Simulation summary

* alpha-BIBO in C2, No. 5, +2.25% isotropic strain within the (100) plane: HSE06 theoretical smallest direct gap 5.502 eV